Calculated properties

- copper dialuminide (CuAl2) in I4/mcm, W randomly substituted for Al, 6.2 per 100 lattice sites, or 9% of the Al sites: DFT (PBEsol) typical distance from W to the nearest W 3.88 Å, typical distance from W to the nearest Cu 2.65 Å, typical distance from W to the nearest Al 2.58 Å, typical distance from Cu to the nearest Cu 2.37 Å, typical distance from Cu to the nearest Al 2.49 Å, typical distance from Al to the nearest Al 2.70 Å
- copper (Cu) in Fm-3m, W randomly substituted for Cu, 5.8 per 100 lattice sites: DFT (PBEsol) typical distance from W to the nearest W 3.21 Å, typical distance from W to the nearest Cu 2.56 Å, typical distance from Cu to the nearest Cu 2.50 Å